DFT results

| crystal | space group | method | result |
|---|---|---|---|
| NaYbGeO4 | Pnma | r2SCAN | b-axis hole mass m_h,b 2.1 m0; c-axis hole effective mass 7.0 m0; a-axis hole effective mass 20 m0 |
| CaTiIrO6 | P-31c | r2SCAN | in-plane (ab) hole effective mass 7.1 m0; c-axis hole effective mass 10 m0 |
| Cs3Bi3SnS8 | R-3m | r2SCAN+rVV10 | in-plane (ab) hole effective mass 1.3 m0; c-axis hole effective mass 3.4 m0 |
| K2TaH7 | C2/c | r2SCAN | effective hole mass 19° away from the [10−1] direction 0.85 m0; effective hole mass 20° away from the [101] direction 2.5 m0; b-axis hole mass m_h,b 4.4 m0 |
| MgGaAlTe2Se2 | C2 | r2SCAN+rVV10 | hole effective mass at 2 degrees from the crystallographic a direction 0.26 m0; b-axis hole mass m_h,b 1.6 m0; m_h at 2° to the (001) plane normal 20 m0 |
| ZnNi9O10 | P-1 | r2SCAN+U | m_h* (5° from b) 0.77 m0; hole effective mass at 6° from the a* axis 5.0 m0 |
| Na3LuSi2O7 | P6_3/m | r2SCAN | in-plane (ab) hole effective mass 36 m0; c-axis hole effective mass 12 m0 |
| KC6HO4Cl2·2H2O | P21/c | r2SCAN+rVV10 | c-axis hole effective mass 1.9 m0; b-axis hole mass m_h,b 20 m0; hole effective mass along a* 42 m0 |
| FePoBr6 | P-1 | r2SCAN+U+rVV10 | m_h at 14° to the (001) plane normal 2.3 m0; effective mass of holes at 12° to the ac-plane normal 11 m0; hole effective mass at 11 degrees from the crystallographic a direction 13 m0 |
| PdAuTeO6 | C2/c | r2SCAN | effective hole mass 4° away from the [10−1] direction 1.9 m0; b-axis hole mass m_h,b 2.7 m0; effective hole mass 30° away from the [101] direction 3.1 m0 |
| YMnPaO6 | P312 | r2SCAN+U | in-plane (ab) hole effective mass 1.7 m0; c-axis hole effective mass 0.96 m0 |
| KDP (KH2PO4) | Cc | r2SCAN | hole effective mass at 24 degrees from the crystallographic a direction 23 m0; b-axis hole mass m_h,b 48 m0 |
| HoTmAg2Te4 | Cmm2 | r2SCAN+rVV10 | c-axis hole effective mass 0.35 m0; b-axis hole mass m_h,b 0.47 m0; a-axis hole effective mass 0.48 m0 |
| Rb2NaAl3F12 | P2_1/m | r2SCAN | b-axis hole mass m_h,b 20 m0; hole effective mass at 22° from the a* axis 28 m0 |
| TlCaRhF6 | Imma | r2SCAN | a-axis hole effective mass 1.6 m0; b-axis hole mass m_h,b 35 m0; c-axis hole effective mass 42 m0 |
| β-barium hydroxide | - | r2SCAN | hole effective mass at 6° from the c axis 3.2 m0; b-axis hole mass m_h,b 6.8 m0; hole effective mass at 6° from the a* axis 21 m0 |